Calculated properties

Ga4Al4P5As3 in Pmm2 by GFN1-xTB (tight binding) -> elastic Debye temperature 352.9 K
TiPt2Al in P4/mmm by PBEsol -> elastic Debye temperature 338.1 K